First-principles data

At the HISS level, an O vacancy near the interface of amorphous Al2O3 on amorphous SiO2 (5.2 Å into the amorphous Al2O3 from interface 1, at a site bonded to 4 Al) (remark: one site in one model; shallow levels aren't counted; a nearby site is lower; a lower state of another sort isn't counted; includes a wider rearrangement of the stack; a lower structure may be missing) shows a stable charge with the Fermi level at the VBM of amorphous Al2O3 of 2 e and a stable charge with the Fermi level at the CBM of amorphous Al2O3 of -2 e.